formula; space group; case; functional; result; observed
SrMg₅; P6/mmm; (303̄1) slab; r²SCAN; WF 3.3 eV; -
Cd₃BeTe₄; P4̄3m; -; an optimally tuned hybrid (PBE-based, with a spin-orbit correction); calculated optimally tuned hybrid-functional separation between the lowest direct gap and the fundamental gap 0.00 eV; -
In₂GeSe; I4̄2d; -; r²SCANh; magnetic moment 0.0 μB/atom; -
BiSiTe3; R-3; -; r²SCAN+rVV10; cell volume per atom 34 Å^3/atom; -
Fe₆CoSi; R3̄m; -; r²SCAN; magnetic moment 2.1 μB/atom; -
Fe₄₇AlGe₁₆; I4/mmm; -; r²SCAN; compression modulus 159 GPa; -
HfZr₃O₈; P1; -; G0W0 with the Bethe-Salpeter equation (from r²SCAN); "G0W0-BSE energy of the first direct exciton 5.47 eV; calculated binding energy of the exciton associated with the optical gap 0.64 eV"; -
LaRhO₃ (lanthanum rhodate); Cmcm; -; HSE; calculated Eg (direct) 2.50 eV; LaRhO3 (Pnma): band gap 1.35 eV